* Si4As7N in R3: r²SCAN E_f 0.13 eV atom⁻¹
* Cd2 Hg1 Te6 Zn3 in No. 156: optB86b-vdW E_f -0.32 eV atom⁻¹